Simulation summary

| Formula | System | Functional | Remark | Result |
|---|---|---|---|---|
| hydroxylated m-ZrO$_2$(-111) with 4.5 bridging OH/nm² | reaction C4H9O2* + H2O → C4H10O2 + OH* at a full inhibitor layer of butanal (bound by butanal + H* → C4H9O*; 3.0 per nm²), at a gas pressure of 10 Pa, in a 1.33 nm² simulation cell | transition-state theory on optB88-vdW//r²SCAN+rVV10 | r2SCAN+rVV10 missed its lab check on layers' densities and losses; a higher saddle may lie on the way | k$_B$ T² d ln k/dT for the reaction from the adsorbed state at 250 °C 1.22 eV; log10(k/s⁻¹) from the adsorbed state at 250 °C 0.7; log10(k_−1/s⁻¹) for the reverse step at 250 °C 10.9; log10 of the reaction probability per impingement at T = 250 °C -11.9 |
| gaseous GeHCl2 | name: dichlorogermyl radical | ωB97X-D3(BJ) | - | harmonic vibrational frequency of mode 1 of 6 (ascending order) 144 cm^-1; harmonic vibrational frequency of mode 2 of 6 (ascending order) 426 cm^-1; harmonic vibrational frequency of mode 3 of 6 (ascending order) 441 cm^-1; harmonic vibrational frequency of mode 4 of 6 (ascending order) 600 cm^-1; harmonic vibrational frequency of mode 5 of 6 (ascending order) 664 cm^-1; harmonic vibrational frequency of mode 6 of 6 (ascending order) 2077 cm^-1 |